First-principles data

dielectric-dependent r2SCAN hybrid on r2SCAN geometries run on cubic GaAs (F-43m, #216), hydrogen interstitial at the Ga-core Lomer edge dislocation, Burgers vector 1/2⟨110⟩, line along ⟨110⟩, glide plane (001), core structure: 5/7 ring, one defect per 16.0 Å of line (remark: the same calculation in r2SCAN missed its lab check in Si; includes the potential of a charged line, which depends on the cell; the crystal between the cell's cores is strongly sheared) finished: Eb to the dislocation (q = +1, Eb > 0 attractive) = 1.64 eV
CCSD(T)//ωB97X-D3(BJ) run on gas-phase oxygen transfer IrCp + N2O → IrOCp + N2 (remark: the same calculation in ωB97M-V missed its lab check on transition metals' reaction enthalpies; strong spin-orbit coupling is left out) finished: ΔHr(T = 298 K) = -534.7 kJ/mol
rev-vdW-DF2 run on H adatom on Al/Co-terminated CoAl(110) with 6.6 CH3 per nm² preadsorbed, 0.91 nm² surface supercell finished: d(H_ads–Co_surf), shortest = 1.70 Å, d(H_ads–Al_surf), shortest = 1.86 Å
r2SCAN run on F solute at the coincidence interface between Ru(0001) and Ti(0001), lowest-energy interstitial site, 1 solute atom per 1.01 nm², 16:13 surface-cell match, 13.9° rotation, Ti strains of 2.2% and 2.2% (remark: not checked against measurements; an idealized interface, with no sites tried inside the Ti; a lower structure may exist; a lower, rearranged form isn't counted) finished: energy of the segregated solute minus that of the solute on a substitutional site in bulk Ru = -5.47 eV
HSE06 run on rhombohedral perovskite LaAlO3, Zn_{Al}, lowest-energy configuration for each charge state (remark: rough, as the host's stress is far from linear; the supercell may bias an open shell's anisotropy; not checked against measurements) finished: ΔEf (q = 0) at a hydrostatic volume change ΔV/V0 = +1.5% = -173 meV, ΔE_form (+2% biaxial strain, (001) plane, q = 0) = -487 meV, change in defect formation energy at -1% strain under uniaxial stress along [100] for charge state 0, most favorable orientation = 35 meV, change in defect formation energy at +1% strain under uniaxial stress along [100] for charge state 0, most favorable orientation = -48 meV
r2SCAN with a full core hole run on amorphous Ga-Zn mixed oxide with a molar Ga-to-Zn ratio of 1:2, O atom (neighbours Zn at 1.80 Å (which has 3 O), Ga at 1.89 Å (4 O), Zn at 1.99 Å (5 O), Zn at 2.16 Å (4 O); 3.59 Å from the defect) at an O vacancy (charge +2; the missing O was bonded to 1 Ga and 3 Zn; nearest metals Zn at 2.5 Å, Zn at 2.7 Å, Zn at 2.8 Å, Zn at 2.9 Å and Ga at 3.0 Å), 1 eV line broadening, absolute energy scale set by the measured peak of ZnO (remark: such values missed their lab check; a learned potential made the glass; includes a lasting rearrangement of the glass) finished: O K-edge absorption onset at a cross section of 0.25 Mb = 532.10 eV, center of gravity of the O K-edge absorption from 528 to 548 eV = 538.93 eV, O K-edge NEXAFS peak position (1st of 2) = 537.6 eV, E_peak (O K-edge XAS, 2nd of 2 peaks) = 541.9 eV
r2SCAN run on amorphous In-Zn mixed oxide with a molar In-to-Zn ratio of 1:2, O atom (bonded to 2 In and 2 Zn; to 2 In and 1 Zn without the defect; 2.75 Å from the defect) at interstitial H (charge -1; as a hydroxyl; nearest metals Zn at 2.4 Å, Zn at 2.4 Å, Zn at 2.4 Å, Zn at 2.4 Å and In at 2.5 Å) (remark: such values missed their lab check; a learned potential made the glass; it may ionize in a larger cell; metals trap two of the electrons, and in HSE06 such forms are almost never as stable as charge +1) finished: ¹⁷O quadrupole coupling C_Q (eQV_zz/h) = 2.39 MHz, EFG asymmetry parameter η = 0.76
PBEsol on HSE06 geometries run on c-In2O3, Zn_{In}-Zn_{In} complex, charge -1, spin 1/2, on the In site with 6 O at a mean 2.18 Å and the In site with 6 O at a mean 2.19 Å, about C1 symmetry, nucleus: Zn with 5 O at 2.05 to 2.16 Å, part of the defect, 2.58 Å from the atom with the most spin (remark: this charge is never the stable one; the isotropic part lacks core polarization) finished: ⁶⁷Zn Fermi contact parameter a = -11.1 MHz, Zn-67 anisotropic HFCC A_dip (A∥ = A_iso + 2A_dip) = 2.39 MHz
DD-r2SCAN + one-dimensional multiphonon theory with HSE06 coupling run on anatase TiO2 (I41/amd), Zn on Ti's site, net spin 1 μB at charge +1 and 0 μB at charge 0 (remark: the same atoms are lower as another defect; the host also self-traps holes; from an extrapolated curve; such values missed their lab check badly, and real capture can be far faster) finished: direct non-radiative multiphonon capture cross-section for holes at 300 K, defect initially in charge state 0 = 1e-14 cm²
PBE0-D3(BJ)/SMD//B3LYP-D4 run on wet-etch step in which aqueous H3O⁺ cleaves the Si-Si bond of the Si cluster model SiH2F-SiH3 by acid hydrolysis, plus 3 explicit H2O, etchant conc. 1 M, proceeding associatively (remark: this method missed its lab check; no saddle was found, so a constrained structure stands in for it; probably too high, as the hydronium must stay beside the bond) finished: relative Gibbs energy of TS1 (Si-O formation, 25 °C, separated reactants taken as zero) = 54.5 kJ/mol
PBEsol ΔSCF on r2SCAN+rVV10 geometries run on pristine (110) facet of rutile-type SnO2, surface Sn atom (bonded to 5 O, and to Cl of the adsorbate; 1.3 Å below the adsorbate-free surface's top heavy atom) beside reacted SiMe3Cl (split into C3H9Si (on O) and Cl (on Sn)), surface coverage 0.78 nm⁻² (remark: its lab check passed, but had no case like this; its calibration, in a metal, may not carry over; other products may be lower; less sure, as electrons probably drifted into a level that the hole pulls down) finished: BE(Sn 3d5/2) relative to E_vac of the surface prior to adsorption (single-line experimental calibration) = 492.82 eV
r2SCAN ΔSCF run on cubic diamond (C), S_{C}-V_{C} complex, charge -2, atom: C with 3 C at 1.51 to 1.52 Å and 1 S at 2.00 Å, 2.0 Å from the defect (remark: such values missed their lab check; one k-point can split like atoms by about 0.3 eV) finished: C 1s BE shift vs. pristine crystal = -3.42 eV, initial-state component of the carbon 1s XPS chemical shift, referenced to the defect-free host = -2.90 eV, final-state relaxation contribution to the C 1s BE shift from the perfect-lattice value = -0.52 eV
DD-r2SCAN run on monoclinic HfO2 (P2_1/c, #14), Ca_{Hf}-S_{O} complex, lowest-energy configuration for each charge state (remark: not checked against measurements) finished: defect relaxation volume for q = 0 = 18.4 Å³, slope of the defect formation energy versus biaxial strain in the (001) plane (tensile positive) for charge state 0 = -338 meV/%, ∂E_form/∂ε for [100] uniaxial loading with free lateral relaxation, tensile strain positive, charge 0 = -237 meV/%
r2SCAN+rVV10 run on hydroxylated α-cristobalite SiO2(101) (single silanols, 4.9 OH/nm²), band of the Si-O stretch of OH bonded to Si (mixed with the motion of the slab's own bonds; the highest in wavenumber of 3 such; one mode per cell) at the reacting site after the step O-H* + SiPh(OMe)3 → O-SiPh(OMe)2* + MeOH, 1.6 nm² supercell (remark: not checked against measurements; the product may have lower forms) finished: IR intensity per cell from the dynamic dipole normal to the surface = 22 km/mol
PBE0-D3(BJ)/SMD//B3LYP-D4 run on formation of Si(OH)3(CH3) and SiF(OH)3 from HF and Si(OH)3(CH2Si(OH)3) in an aqueous medium, pure water as a continuum only, non-dissociated solutes at 1 mol/L (remark: checked against only a few measurements; the continuum hydrates HF too weakly) finished: reaction free energy at 25 °C = -119.6 kJ/mol
BEEF-vdW on rescaled rev-vdW-DF2 geometries run on H in place of one Ru atom 4.2 Å below the Al/Ru-terminated RuAl(110) surface, H sits at the side of the vacancy, whose formation is included (remark: the same calculation in rev-vdW-DF2 missed its lab check on pure metals) finished: energy to substitute H for Ru, with H from ½ H2(g) and Ru returned to Ru(s) = 1.87 eV
rev-vdW-DF2 run on sublimation Al2(C8H15N2)2(Et)4(s) → Al2(C8H15N2)2(Et)4(g) (C8H15N2 has SMILES CCC(C)N=C1CCC[N-]1), molecular crystal, sp. gr. P21/c, Z(primitive) = 2 (remark: this method missed its lab check on differences between like compounds; probably too high, as the crystal has no thermal expansion or disorder) finished: ΔS_sub(298 K, 1 bar) = 254 J/(mol K)
r2SCAN-D4/SMD//B3LYP-D4 run on the aqueous cleavage of the Si-N bond of SiF2-NH in the ring SiF2NH(SiH2NH) (a cluster model of silicon nitride) by HF2⁻, 3 further explicit waters, etchant at 1 mol/L, associative path (remark: this method missed its lab check; the change with temperature is unreliable; rough, as its top isn't a saddle; ωB97M-V's Si-N barriers are far below those from measured etch rates) finished: log₁₀(k_TST/s⁻¹) per bond (80 °C, [etchant] = 1 M) = 8.1
binary-encounter-Bethe (BEB) theory on Hartree-Fock orbitals with an ωB97M-V threshold run on gaseous ZnMe(GeH3), name: (germyl)(methyl)zinc (remark: this method missed its lab check) finished: peak electron-impact total ionization cross section (TICS) = 10.7 Å²
r2SCAN run on cubic NiSi2 (Fm-3m, #225), rhenium interstitial migration (remark: not checked against measurements) finished: migration barrier in all three dimensions = 4.94 eV, highest saddle-point energy along the Re diffusion path relative to bulk Re = 6.07 eV
HSE06 run on V_O + H near the interface of a-La2O3 on a-SiO2, 2.4 Å deep in a-La2O3, measured from interface 1 (remark: one site in one model; a lower structure may be missing; the passivant doesn't stay bonded at the defect; an unsure charge correction; its depth differs with its charge; not checked against measurements) finished: binding energy Eb referenced to an isolated H atom, positive for a bound state, for the Fermi level at the valence band maximum of amorphous La2O3 = 5.85 eV, Eb(H) at EF = midgap of a-La2O3 (vs. free H atom, Eb > 0 means bound) = 3.49 eV
r2SCAN+rVV10 run on amorphous As2Se3, reaction As-Se + HF → As-F + H-Se of one molecule with one As-Se bond, at one 2.41 Å bond picked for a low transition state, with the attacked As bonded to 3 Se, and the leaving Se to 2 As at an angle of 89° to the bond, in the product (remark: a learned potential made the glass) finished: As–Se distance (attacked atom to leaving atom) = 3.80 Å, d(As–F) between the attacked atom and the F from the molecule = 1.79 Å, F(molecule)–H(transferred) distance = 2.49 Å, distance between the leaving Se and the transferred H = 1.48 Å
r2SCAN on HSE06 geometries run on ordered Hf0.5Zr0.5O2 (Pc, #7), Al_{Zr}-W_{Hf} complex, polar orthorhombic phase, Hf and Zr in alternate (001) planes, charge -2, spin 3/2, about C1 symmetry, nucleus: Zr with 7 O at 2.02 to 2.41 Å, 3.06 Å from the atom with the most spin (remark: hardly checked against measurements for such a metal; the isotropic part lacks core polarization; in a test radical the isotropic part was over 25% off the all-electron value) finished: ⁹¹Zr dipolar hyperfine term T (A∥ = a_iso + 2T) = -1.07 MHz
HSE06 run on MgAl2O4 spinel, Mn_{Mg} (remark: this method missed its lab check) finished: highest stable charge state = 3 e, lowest stable charge state q = 0.00 e
r2SCAN on r2SCAN+rVV10 geometries run on hydroxylated MgO(111), with 13.1 bridging OH per nm², F atom (bonded to 3 Mg of the surface; accepting an H bond from O) of reacted CF2 (split into CHFO (with OH from the slab, with no bond to the surface) and F (on Mg)), coverage 1.09 per nm² (remark: other products may be lower) finished: ground-state partial charge on F from Bader analysis = -0.86 e, Bader charge on core-ionised F, counting the hole's positive charge = -0.06 e, Bader electron gain ΔN of the adsorbate in response to core ionization (overestimates the transferred charge) = 0.12
r2SCAN run on ZrO2 (Pca21), polar orthorhombic structure, axes b < c < a, in tension along [100], other stresses relaxed finished: d_min(Zr–O) at peak stress (neighbor pairs of the unstrained lattice) = 2.03 Å, d_max(Zr–O) at peak stress over pairs that are neighbors at zero strain = 2.48 Å, min. O-O distance at max. stress (neighbors defined at zero strain) = 2.58 Å, max. O-O interatomic distance at max. stress (zero-strain neighbor list) = 2.58 Å
ωB97M-V/SMD//B3LYP-D4 run on H3PO4-aided Si-O hydrolysis step in aqueous etching of Sn silicate (cluster model Si(OH)3-OSn(OH)3), plus 3 explicit H2O, etchant conc. 1 M, proceeding associatively (remark: this method missed its lab check; the metal has fewer neighbors than in many solids, so may react far more easily than its film; the metal may hold too few waters; forms with a further bridge, which can be much lower, were left out) finished: gas-phase electronic contribution to ΔG‡ at 25 °C = 114.7 kJ/mol, implicit-solvent correction to the activation free energy at 25 °C = -61.7 kJ/mol, ΔZPE term of the free-energy barrier ΔG‡ at 25 °C = 10.8 kJ/mol, −TΔ‡S (25 °C) = 8.5 kJ/mol
r2SCAN run on wurtzite AlN (P6_3mc, #186), Ag_{Al}, N↑ − N↓ equivalent to 2 μB at q = 0 and 1 μB at q = -1 (remark: such energies were too low in their lab check) finished: Eem^vert (e⁻ capture, initial q = 0) = 3.08 eV, vertical electron photoionization energy of the defect in charge state -1 = 4.03 eV, vertical optical emission energy, defect to valence band, charge -1 before capture = 0.88 eV, vertical valence-band-to-defect transition energy, initial charge 0 = 1.83 eV
r2SCAN-D4//ωB97X-D3(BJ) run on gas-phase reaction Rh(Me-amd)(CO)2 + HF → RhH(Me-amd)F(CO)2, Me-amd: N,N'-dimethylacetamidinate (remark: the same calculation in ωB97M-V missed its lab check on transition metals' reaction enthalpies; a species has a lower, rearranged form) finished: ΔHr(T = 298 K) = 28.8 kJ/mol
r2SCAN ΔSCF on r2SCAN+rVV10 geometries run on hydroxylated w-ZnO(0001) with a bridging OH coverage of 5.6 nm⁻², N atom (in C5H15N2Sn; bonded to 2 C and Sn, and to Zn of the surface) of the adsorbed product of the step O-H* + SnMe(NMe2)3 → O-SnMe(NMe2)2* + HNMe2, surface coverage 0.92 nm⁻² (remark: its lab check passed, but had no case like this; the slab has an unscreened polarization field; the slab's own field lowers the top's lines by roughly 0.2 eV against the substrate's; the product may have lower forms) finished: BE(N 1s) relative to E_vac of the surface prior to adsorption (single-line experimental calibration) = 401.43 eV
r2SCAN run on hexagonal Ti2AlC (P6_3/mmc, #194), Ar at a vacancy trap on the C sublattice (remark: not checked against measurements) finished: log10 of the vacancy concentration per host atom required to trap 50% of the Ar at 100 °C = -5.5, log10 of the vacancy concentration per host atom required to trap 50% of the Ar at 400 °C = -3.2, log10 of the vacancy concentration per host atom required to trap 50% of the Ar at 800 °C = -2.1
LAK on r2SCAN geometries run on amorphous Ga-Zn oxide (Ga:Zn = 1:1), O atom (bonded to 2 Ga and 1 Zn; 3.16 Å from the defect) at interstitial H (charge +1; as a hydroxyl; nearest metals Ga at 2.4 Å, Zn at 2.4 Å, Ga at 2.7 Å, Ga at 2.7 Å and Zn at 2.9 Å) (remark: such values missed their lab check; a learned potential made the glass; includes a lasting rearrangement of the glass) finished: ¹⁷O quadrupole coupling C_Q (eQV_zz/h) = 3.79 MHz